Computed values

[r2SCAN] HfSiSe (P4/nmm): magnetization M = 0.0 μB per atom
[r2SCAN+rVV10] BaZnTiSe4 (P4/nbm): magnetization M = 0.0 μB per atom
[r2SCAN] KHgF3 (R3m): magnetization M = 0.0 μB per atom
[r2SCAN+rVV10] GeS2 (P4_2/nmc): magnetization M = 0.0 μB per atom
[r2SCAN+rVV10] SrSnS3 (Pnma): magnetization M = 0.0 μB per atom
[r2SCAN+rVV10] RaUO4 (P-1): magnetization M = 0.0 μB per atom
[r2SCAN+rVV10] PbMg2I6 (P-31m): magnetization M = 0.0 μB per atom
[r2SCAN] ordered W0.25Mo1.75N3 (P1): magnetization M = 0.0 μB per atom